DFT results

* diamond cubic Si, iron interstitial neighboring aluminum on a lattice site, charge 0, spin 3/2, about Cs symmetry, nucleus: Si with 4 Si at 2.35 to 2.39 Å and 1 Fe at 2.80 Å, 2.8 Å from the atom with the most spin: HSE06 (remark: the isotropic part lacks core polarization) smallest-magnitude principal value of the ²⁹Si hyperfine tensor -4.24 MHz, intermediate-magnitude principal value of the ²⁹Si hyperfine tensor -5.69 MHz, largest-magnitude principal value of the ²⁹Si hyperfine tensor -6.62 MHz
* 4H-SiC, fluorine atom occupying a carbon lattice site neighboring a boron atom occupying a carbon lattice site, 4H polytype, charge +1, spin 1/2, on the quasi-cubic site of C and the quasi-cubic site of C, about C1 symmetry, nucleus: Si with 4 C at 1.87 to 1.90 Å, 3.12 Å from the atom with the most spin: HSE06 (remark: this charge is never the stable one; the isotropic part lacks core polarization) smallest-magnitude principal value of the ²⁹Si hyperfine tensor -91.7 MHz, intermediate-magnitude principal value of the ²⁹Si hyperfine tensor -91.9 MHz, largest-magnitude principal value of the ²⁹Si hyperfine tensor -95.3 MHz
* beta-Si$_3$N$_4$, nitrogen vacancy neighboring an oxygen atom occupying a nitrogen lattice site, charge -1, spin 1/2, on the N site with 3 Si at a mean 1.73 Å and the N site with 3 Si at a mean 1.74 Å, about Cs symmetry, nucleus: Si with 4 N at 1.72 to 1.75 Å, 3.14 Å from the atom with the most spin, mean of 2 alike: HSE06 (remark: the isotropic part lacks core polarization) smallest-magnitude principal value of the ²⁹Si hyperfine tensor -11.7 MHz, intermediate-magnitude principal value of the ²⁹Si hyperfine tensor -11.9 MHz, largest-magnitude principal value of the ²⁹Si hyperfine tensor -14.6 MHz
* alpha-quartz SiO$_2$, fluorine atom occupying an oxygen lattice site neighboring a carbon atom occupying a silicon lattice site, charge 0, spin 1/2, about C1 symmetry, nucleus: Si with 4 O at 1.61 to 1.64 Å, 2.67 Å from the atom with the most spin: HSE06 (remark: the isotropic part lacks core polarization) smallest-magnitude principal value of the ²⁹Si hyperfine tensor -14.1 MHz, intermediate-magnitude principal value of the ²⁹Si hyperfine tensor -14.3 MHz, largest-magnitude principal value of the ²⁹Si hyperfine tensor -20.3 MHz